Calculated properties

Q: What does PBEsol give for a strontium dopant on a carbon site in beta-silicon carbide (in the q = +4 charge state) (remark: from a small supercell, whose images affect the defect strongly; rough, as an atom is too loosely held to be harmonic)?
A: The on-site force constant of Sr (in any direction) is 6.3 eV/Å².